HISS gives C on N's site in β-Si3N4 in P63/m (on the N site with 3 Si neighbours at a mean 1.73 Å, net spin 0 μB at charge +1 and 1 μB at charge 0) (remark: one vibration describes it poorly; such values missed their lab check) a Huang–Rhys factor S for relaxation in charge state +1 from the geometry of charge state 0 of 17, a 1D effective phonon energy ħΩ, charge +1, +1/0 CCD of 74 meV, a Huang–Rhys factor S for relaxation in charge state 0 from the geometry of charge state +1 of 80, a 1D effective phonon energy ħΩ, charge 0, +1/0 CCD of 48 meV and a 0 K emission peak width (FWHM) for capture of a CBM electron by the +1 charge state of 0.85 eV.

HISS predicts that interstitial O in monoclinic HfO2 (total magnetization (μB): 1 for q = +1, 0 for q = 0) (remark: one vibration describes it poorly; such values missed their lab check) has a Huang–Rhys factor S for relaxation in charge state +1 from the geometry of charge state 0 of 55, a 1D effective phonon energy ħΩ, charge +1, +1/0 CCD of 25 meV, a Huang–Rhys factor S for relaxation in charge state 0 from the geometry of charge state +1 of 58, a 1D effective phonon energy ħΩ, charge 0, +1/0 CCD of 30 meV and a 0 K emission peak width (FWHM) for capture of a CBM electron by the +1 charge state of 0.42 eV.

HSE06 gives C on the Si site in alpha-quartz SiO2 in P3221, #154 (total magnetization (μB): 1 for q = +1, 0 for q = 0) (remark: one vibration describes it poorly; from an extrapolated curve; such values missed their lab check) a Huang–Rhys factor S for relaxation in charge state +1 from the geometry of charge state 0 of 68.

HSE06 predicts that Ru on the Zr site in monoclinic ZrO2 (total magnetic moment 1 μB for q = -3 and 0 μB for q = -4, metastable configuration at q = -3) (remark: one charge is never the lowest (negative U); a lower electronic state was found; one vibration describes it poorly; such values missed their lab check) has a Huang–Rhys factor S for relaxation in charge state -3 from the geometry of charge state -4 of 53, a 1D effective phonon energy ħΩ, charge -3, -3/-4 CCD of 28 meV, a Huang–Rhys factor S for relaxation in charge state -4 from the geometry of charge state -3 of 51 and a 1D effective phonon energy ħΩ, charge -4, -3/-4 CCD of 28 meV.